{"formula": "polar o-phase of HfO₂ (Pca2₁)", "case": "(111) film, ε_biax = +2%, homogeneous ferroelectric switching, oxygen-crossing path, Pbcm intermediate structure", "xc": "r²SCAN+rVV10", "remark": "this method missed its lab check; real films switch at far lower fields", "Ec (intrinsic, max. path slope, forward) [MV/cm]": 18.0, "backward intrinsic coercive field (maximum-slope estimate from the switching path) [MV/cm]": 18.0}
{"formula": "F at an interstitial site in amorphous In-Zn oxide (In:Zn = 2:1 at. ratio)", "case": "mean over 5 sites with 1 In + 2 Zn around the defect's anion, Fermi level at the conduction band minimum, against ½F2", "xc": "HSE", "remark": "a learned potential made the glass; not checked against measurements", "defect formation energy, q = -1 [eV]": -2.79}
{"formula": "α-quartz SiO₂", "sg": "P3₂21", "case": "complex of an Al-on-Si substitution and an As-on-Si substitution, charge -1, spin 1/2, about C1 symmetry, nucleus: O with 1 Si at 1.61 Å and 1 As at 1.75 Å, 1.75 Å from the atom with the most spin", "xc": "HSE", "remark": "this charge is never the stable one", "site-projected net spin of p character (PAW sphere) [electrons]": 0.032}
{"formula": "elementary step C₂H₆* → 2CH₃* on the Ir(111) surface", "xc": "r²SCAN+rVV10//rev-vdW-DF2", "remark": "the same calculation in rev-vdW-DF2 missed its lab check; only an estimate, as no saddle converged", "activation energy (Ea) relative to the adsorbed reactant state [eV]": 1.64, "TS energy vs. gas-phase reactant [eV]": 1.28}